First-principles data

MS2 run on Ca₂CdZnZr₂Ti₂O₁₂ (space group P4₂) finished: E_f = -2.91 eV atom⁻¹
HSE06 with spin-orbit coupling where it matters, over all directions run on BiIn₄Sb₃O₁₆ (space group P1̄), carriers: electrons finished: electron effective mass = 0.26 m0
r2SCAN run on Zr₆Ni₂₀P₁₃ (space group P6̄) finished: shear modulus G = 91 GPa, Young's modulus = 239 GPa
r2SCAN+rVV10 with HSE06 band edges run on hexagonal ZnO(101̄0) grown on ferroelectric orthorhombic ZrO₂(100), lattice match 2 finished: valence band offset of ZnO with respect to ZrO₂ = 1.11 eV, conduction band offset of ZnO with respect to ZrO₂ = -1.87 eV
r2SCAN run on ErSi contact on In₂AsP(110) finished: interfacial energy = -0.0813 J/m²
r2SCAN run on PrHS (space group P6₃/mmc) finished: mass density = 5.51 g cm⁻³, signed distance to the hull of all other phases (positive above) = -96 meV/atom
r2SCAN+rVV10 with HSE06 band edges run on hexagonal Ti(0001)/trigonal BaZnO₂(0001) (remark: this method failed a lab check: a barrier's change between two metals on one substrate) finished: φ_Bn = 0.245 eV, φ_Bp = 3.74 eV
r2SCAN+rVV10 run on cubic TaC(100) on a trigonal PtSe₂(0001) substrate finished: interfacial work of separation = 1.04 J/m², shortest distance across the interface = 2.75 angstrom, contact potential = -1.27 eV